Task: estimate the PBE+D4 result for the (001) surface of InGaBi2 in P-4m2 (9.5 Å film) (remark: doubtful: the k-mesh, or the interpolation on it, may be too coarse).
Answer: density of states within about 0.2 eV of the Fermi level 0.307 states/eV per atom